Calculated properties

gas-phase dissociative electron attachment e⁻ + SiH2(OMe)2 → SiH(OMe)2 + H⁻; r2SCAN-D4//ωB97X-D3(BJ) (remark: not checked against measurements); thermochemical threshold at 0 K: 3.13 eV
gas-phase dissociative electron attachment e⁻ + AsMe2Ph → AsMePh⁻ + CH3; r2SCAN-D4//ωB97X-D3(BJ) (remark: not checked against measurements); thermochemical threshold at 0 K: 1.17 eV